Task: estimate the r2SCAN+rVV10 result for a polar o-phase (Pca21) HfO2 (101) film with 8 layers of metal ions and vacuum on both sides (polar c axis, 1 O replaced with Cl (2 Cl per O) on each face of a 36 Å² surface cell) (remark: not checked against measurements; it may have no barrier to the lower form; only metastable).
Answer: vacuum level at the polarization's positive face minus that at its negative face -2.06 eV